According to r2SCAN meta-GGA, ZnTi2SnO6 (space group P-3, trigonal) has a magnetic moment of 0.00 μB per atom.

At the r2SCAN meta-GGA level, Li2CaNiH4 (space group I-42m, tetragonal) shows a formation energy per atom of -0.41 eV per atom.

At the PBEsol, at 300 K with vibrations level, Ni3H4 (space group Pm-3m, cubic) shows a vibrationally corrected PBEsol equilibrium volume at room temperature of 6.55 Å³ per atom.

At the DFT (PBE) level, LiScPt (space group F-43m, cubic) shows a magnetic moment of 0.00 μB per atom.

According to r2SCAN+rVV10, NaBaHg2F5 (space group I4/mcm, tetragonal) has a magnetic moment of 0.00 μB per atom.

At the the Bethe-Salpeter equation (on r2SCAN's bands) level, KIrCdH6 (space group R3m, rhombohedral) shows a S_1 exciton binding energy (BSE) of 1.185 eV, a first bright exciton energy above S_1 of 290 meV, a total oscillator strength f_tot of the first bright exciton of 1.65 per nm³ and an exciton singlet–triplet splitting of 122.7 meV.

At the linear response in r2SCAN level, ReBe4Si (space group F-43m, cubic) shows a r2SCAN electron-phonon coupling strength of 0.71.

At the r2SCAN, from the optical spectrum level, Na3SrNiGe (space group P-3m1) shows a free-carrier plasma energy of 3.70 eV.